Calculated properties

- β-Si3N4(0001) with 6.0 NH2 and 6.0 NH per nm², etch step (*N)2(*NH)Si(SH) + HF(g) → (*N)2(*NH)SiF + H2S(g) (HF replacing SH), 1.50 nm² cell: transition-state theory on rev-vdW-DF2//r²SCAN+rVV10 (remark: r2SCAN+rVV10 missed its lab check on barriers) log base 10 of the per-second reaction rate constant of the adsorbed species at 25 °C -20.1, log base 10 of the per-second reaction rate constant of the adsorbed species at 250 °C -6.1, log base 10 of the per-second reaction rate constant of the adsorbed species at 600 °C 1.4
- hydroxylated α-cristobalite SiO2(101) (single silanols, 4.9 OH/nm²), reaction O-AlMeCl* + H2O2 → O-AlCl(OMe)* + H2O (oxidant's insertion; following O-H* + AlMe2Cl → O-AlMeCl* + CH4; the grafted Al is bonded to one O and one OH of the surface), 1.63 nm² cell: transition-state theory on rev-vdW-DF2//r²SCAN+rVV10 (remark: not checked against measurements; a higher saddle may lie on the way) base-10 log of the elementary-step rate constant, in s⁻¹, from the adsorbed initial state at 300 °C 4.0, base-10 log of the elementary-step rate constant, in s⁻¹, from the adsorbed initial state at 400 °C 5.4
- hydroxylated α-Al2O3(0001), with 15.3 bridging OH per nm², reaction O-H* + Mn(EtCp)2 → O-Mn(EtCp)* + EtCpH (first ligand exchange), 1.37 nm² cell: transition-state theory on r²SCAN+rVV10 (remark: this method missed its lab check on barriers; crowded by its periodic images) log10[k(100 °C)/s⁻¹], starting from the adsorbed state 1.5, log10[k(200 °C)/s⁻¹], starting from the adsorbed state 4.0, log10[k(300 °C)/s⁻¹], starting from the adsorbed state 5.6, log10[k(400 °C)/s⁻¹], starting from the adsorbed state 6.7
- Si(111), with one OH on each top Si atom, etch step (*Si)3Si(OH) + HF(g) + H2O(g) → (*Si)2SiF(OH) + *SiH + H2O(g) (HF breaking the Si-Si back bond, with H2O as the proton's relay), 1.15 nm² cell: transition-state theory on HSE06-D3(BJ)//r²SCAN+rVV10 with a ωB97M-V cluster correction (remark: r2SCAN+rVV10 missed its lab check on barriers; a higher saddle may lie on the way) log base 10 of the per-second reaction rate constant of the adsorbed species at 25 °C -21.1, log base 10 of the per-second reaction rate constant of the adsorbed species at 250 °C -6.5, log base 10 of the per-second reaction rate constant of the adsorbed species at 600 °C 1.3
- hydroxylated β-Ga2O3(010), with 5.8 terminal OH and 5.8 bridging OH per nm², reaction O-H* + O-GaCl2* → (O)2GaCl* + HCl (later ligand exchange; following O-H* + GaCl3 → O-GaCl2* + HCl; the grafted Ga is bonded to one O and two OH of the surface), 1.37 nm² cell: transition-state theory on rev-vdW-DF2//r²SCAN+rVV10 (remark: r2SCAN+rVV10 missed its lab check on barriers; a lower path may exist; the products lie above the transition state; the saddle may be that of another motion) base-10 logarithm of the barrier-crossing rate constant in s⁻¹ at 100 °C -2.8, base-10 logarithm of the barrier-crossing rate constant in s⁻¹ at 200 °C 0.7, base-10 logarithm of the barrier-crossing rate constant in s⁻¹ at 300 °C 3.0, base-10 logarithm of the barrier-crossing rate constant in s⁻¹ at 400 °C 4.5
- H/Si0.5Ge0.5(100)-(2×1) at a coverage of one H on each dimer atom, etch step (*Si)SiH3 + *Ge-H → *Si-*Ge + SiH4(g) (SiH4 leaving, with a neighbour's H; once the site has reacted with 2 H2), at the Si that starts bonded to H at 1.48, H at 1.49, H at 1.49 and Si at 2.35 Å, whose 2.35 Å bond breaks, 1.22 nm² cell: transition-state theory on RPBE//r²SCAN+rVV10 (remark: r2SCAN+rVV10 missed its lab check on barriers; a lower path may exist; one random arrangement of the alloy) log₁₀[k(25 °C)/s⁻¹] for the barrier-crossing step -14.9, log₁₀[k(250 °C)/s⁻¹] for the barrier-crossing step -2.3, log₁₀[k(600 °C)/s⁻¹] for the barrier-crossing step 4.4
- clean Ge(001)-2×1, reaction PH2C(CH3)3(g) → PHC(CH3)3* + H* (dissociative adsorption) at neighbouring atoms of two dimers in one row (bare Ge and bare Ge), 2.56 nm² cell: transition-state theory on rev-vdW-DF2//r²SCAN+rVV10 (remark: r2SCAN+rVV10 missed its lab check on barriers) log10[k(300 °C)/s⁻¹], starting from the adsorbed state 6.5, log10[k(400 °C)/s⁻¹], starting from the adsorbed state 7.4, log10[k(500 °C)/s⁻¹], starting from the adsorbed state 8.2
- Ta(110) with a terrace F density of 7.3 per nm², etch step *TaO + *F → TaOF(g) (the Ta is an adatom, and takes F from the terrace), 1.23 nm² cell: transition-state theory on RPBE//r²SCAN+rVV10 (remark: not checked against measurements; the products lie above the transition state) log10 of the first-order rate constant k (s⁻¹) for crossing the barrier at 25 °C 9.4, log10 of the first-order rate constant k (s⁻¹) for crossing the barrier at 250 °C 11.2, log10 of the first-order rate constant k (s⁻¹) for crossing the barrier at 600 °C 12.1
- otherwise H-saturated Ge(110), reaction I* + H* → HI(g) (recombinative desorption) at two bonded surface atoms (Ge-I and Sn-H), 1.36 nm² cell: transition-state theory on HSE06-D3(BJ)//r²SCAN+rVV10 (remark: r2SCAN+rVV10 missed its lab check on barriers; the products lie above the transition state) base-10 logarithm of the barrier-crossing rate constant in s⁻¹ at 300 °C -1.1, base-10 logarithm of the barrier-crossing rate constant in s⁻¹ at 400 °C 1.0, base-10 logarithm of the barrier-crossing rate constant in s⁻¹ at 500 °C 2.5
- GaN(10-10) with each surface Ga terminated by one F and each surface N by one H, etch step *Ga + *NH + HCl(g) + H2O(g) → *Ga-Cl + *NH-H + H2O(g) (HCl splitting its H-Cl bond over Ga and NH, with H2O as the proton's relay), 0.99 nm² cell: transition-state theory on HSE06-D3(BJ)//r²SCAN+rVV10 (remark: not checked against measurements; a barrierless path may exist; the products lie above the transition state) log base 10 of the per-second reaction rate constant of the adsorbed species at 25 °C -21.8, log base 10 of the per-second reaction rate constant of the adsorbed species at 250 °C -8.1, log base 10 of the per-second reaction rate constant of the adsorbed species at 600 °C -1.0
- otherwise H-saturated diamond(001)-2×1 slab, reaction PH2* → PH* + H* (decomposition of an adsorbed fragment; the group's H moves to a surface C atom that is bonded to its site) at the two atoms of one dimer (C-PH2 and bare C), 1.01 nm² cell: transition-state theory on ωB97M-V//r²SCAN+rVV10 with a CCSD(T) cluster correction (remark: r2SCAN+rVV10 missed its lab check on barriers) base-10 logarithm of the barrier-crossing rate constant in s⁻¹ at 700 °C 9.2, base-10 logarithm of the barrier-crossing rate constant in s⁻¹ at 900 °C 9.9, base-10 logarithm of the barrier-crossing rate constant in s⁻¹ at 1100 °C 10.4